DFT results

We ran DFT (PBEsol) on the (110) surface of SbVSe4 [Imma] (10.3 Å film) (remark: doubtful) and found that its near-Fermi-level density of states (DOS, window half-width ≈ 0.2 eV) is 0.340 states/eV per atom.
When a (11-20)-oriented surface of CoNiPd [P3m1] (3.9 Å film) is calculated with revPBE, the near-Fermi-level density of states (DOS, window half-width ≈ 0.2 eV) is 1.354 states/eV per atom, the spin polarisation of the electronic states near the Fermi level is -74.67 % and the maximum atom-resolved spin moment is 2.063 μ_B.
When a (0001)-oriented surface of 4H-Au (16.7 Å film) is calculated with DFT (PBEsol), the near-Fermi-level density of states (DOS, window half-width ≈ 0.2 eV) is 0.313 states/eV per atom.
We ran DFT (PBE) on the (110) surface of HfTiN2 [P4/mmm] (6.5 Å film) and found that its near-Fermi-level density of states (DOS, window half-width ≈ 0.2 eV) is 0.418 states/eV per atom.
We ran rev-vdW-DF2 on a (0 0 1)-oriented surface of Al₁₂Mo [Im-3] (11.3 Å film) and found that its near-Fermi-level density of states (DOS, window half-width ≈ 0.2 eV) is 0.452 states/eV per atom.
When ordered Sn₀.₂₅Ge₀.₇₅ [P3m1] is calculated with DFT (PBE), the near-Fermi-level density of states (DOS, window half-width ≈ 0.2 eV) is 0.086 states/eV per atom.
When the (0001) surface of SnGe [P-6m2] (7.0 Å film, hydrogen-capped) is calculated with DFT-LDA, the near-Fermi-level density of states (DOS, window half-width ≈ 0.2 eV) is 0.022 states/eV per atom.
When a (1 1 0)-oriented surface of Ga₂LiRu [Fm-3m] (6.4 Å film) is calculated with optB88-vdW, the near-Fermi-level density of states (DOS, window half-width ≈ 0.2 eV) is 0.485 states/eV per atom.
We ran rSCAN on the (010) surface of Sn2GeSi [Cm] (5.5 Å film) (remark: doubtful) and found that its near-Fermi-level density of states (DOS, window half-width ≈ 0.2 eV) is 0.464 states/eV per atom.
We ran DFT (PBE) on a (11-20)-oriented surface of WC-type TeZr (15.2 Å film) and found that its near-Fermi-level density of states (DOS, window half-width ≈ 0.2 eV) is 0.501 states/eV per atom.
When a (1 0 0)-oriented surface of CaPd₂Si₂ [I4/mmm] (8.3 Å film) is calculated with PBE+D2 (remark: doubtful), the near-Fermi-level density of states (DOS, window half-width ≈ 0.2 eV) is 0.598 states/eV per atom.
When HfPtS₂Te₂ [Pm] is calculated with PBE+D3(BJ), the near-Fermi-level density of states (DOS, window half-width ≈ 0.2 eV) is 0.192 states/eV per atom.
When L12 Ag₃Mg is calculated with DFT (PBEsol), the near-Fermi-level density of states (DOS, window half-width ≈ 0.2 eV) is 0.285 states/eV per atom and the mean magnitude of the group velocity on the Fermi surface is 12.03 10⁵ m/s.
When a (0 1 0)-oriented surface of ordered Zr₀.₅Ti₀.₅Si₂ [P2₁/m] (3.6 Å film) is calculated with DFT (PBEsol), the near-Fermi-level density of states (DOS, window half-width ≈ 0.2 eV) is 0.517 states/eV per atom.
We ran vdW-DF on a (1 1 0)-oriented surface of MnNi₄ [I4/mmm] (5.1 Å film) (remark: doubtful) and found that its near-Fermi-level density of states (DOS, window half-width ≈ 0.2 eV) is 2.270 states/eV per atom.
We ran r2SCAN meta-GGA on a (1 0 0)-oriented surface of As₂Mo [C2/m] (3.9 Å film) and found that its near-Fermi-level density of states (DOS, window half-width ≈ 0.2 eV) is 0.657 states/eV per atom.
When a (0 0 1)-oriented surface of MoSi₄Ti [P2/c] (5.9 Å film) is calculated with r2SCAN meta-GGA, the near-Fermi-level density of states (DOS, window half-width ≈ 0.2 eV) is 0.511 states/eV per atom.
When a (0 1 0)-oriented surface of N₃Nb₂Ta [Amm2] (8.9 Å film) is calculated with DFT (PBE), the near-Fermi-level density of states (DOS, window half-width ≈ 0.2 eV) is 0.536 states/eV per atom.
We ran DFT-LDA on a sheet of TiS2 [P-3m1] (3 layers) (remark: doubtful) and found that its near-Fermi-level density of states (DOS, window half-width ≈ 0.2 eV) is 0.188 states/eV per atom.
When a (0 0 1)-oriented surface of BaSn [Cmcm] (18.9 Å film) is calculated with DFT (PBE) (remark: doubtful), the near-Fermi-level density of states (DOS, window half-width ≈ 0.2 eV) is 0.400 states/eV per atom.
We ran DFT-LDA on a (1 0 0)-oriented surface of CaMnSi [P4/nmm] (5.9 Å film) and found that its near-Fermi-level density of states (DOS, window half-width ≈ 0.2 eV) is 0.894 states/eV per atom, its spin polarisation of the electronic states near the Fermi level is 3.33 % and its maximum atom-resolved spin moment is 2.072 μ_B.
We ran rev-vdW-DF2 on NbP₂Ti [Imm2] and found that its near-Fermi-level density of states (DOS, window half-width ≈ 0.2 eV) is 0.960 states/eV per atom and its mean magnitude of the group velocity on the Fermi surface is 2.070 10⁵ m/s.
We ran DFT (PBEsol) on a (1 1 1)-oriented surface of fcc Ti (4.7 Å film) and found that its near-Fermi-level density of states (DOS, window half-width ≈ 0.2 eV) is 2.143 states/eV per atom.
We ran DFT (PBE) on a (1 1 0)-oriented surface of ordered Ta₀.₅Nb₀.₅Ru [P4/mmm] (8.5 Å film) and found that its near-Fermi-level density of states (DOS, window half-width ≈ 0.2 eV) is 0.980 states/eV per atom.
We ran DFT (PBE) on Li2AgSn2 [I41/amd] and found that its near-Fermi-level density of states (DOS, window half-width ≈ 0.2 eV) is 0.240 states/eV per atom.
We ran optB88-vdW on a (11-20)-oriented surface of AsCdPSn [R3m] (6.4 Å film) (remark: doubtful) and found that its near-Fermi-level density of states (DOS, window half-width ≈ 0.2 eV) is 0.355 states/eV per atom.
We ran DFT (PBEsol) on CuSe [P6₃/mmc] and found that its near-Fermi-level density of states (DOS, window half-width ≈ 0.2 eV) is 0.620 states/eV per atom.
When ordered Sn₀.₂₅Si₀.₂₅Ge₀.₅ [R3m] is calculated with DFT (PBEsol), the near-Fermi-level density of states (DOS, window half-width ≈ 0.2 eV) is 0.055 states/eV per atom.
We ran DFT (PBEsol) on RuNiSi4 [R-3m] and found that its near-Fermi-level density of states (DOS, window half-width ≈ 0.2 eV) is 0.348 states/eV per atom.
We ran DFT (PBEsol) on a (1 1 0)-oriented surface of Fe₂Ni₃Pt [P4/mmm] (5.4 Å film) and found that its near-Fermi-level density of states (DOS, window half-width ≈ 0.2 eV) is 1.269 states/eV per atom, its spin polarisation of the electronic states near the Fermi level is -47.07 % and its maximum atom-resolved spin moment is 2.967 μ_B.
We ran rev-vdW-DF2 on a (10-10) film of Zn (about 11 Å thick, with Pb for the outermost Zn) and found that its near-Fermi-level density of states (DOS, window half-width ≈ 0.2 eV) is 0.328 states/eV per atom.
We ran DFT (PBE) on a (11-20)-oriented surface of CSi₃ [R3m] (6.6 Å film) and found that its near-Fermi-level density of states (DOS, window half-width ≈ 0.2 eV) is 0.322 states/eV per atom.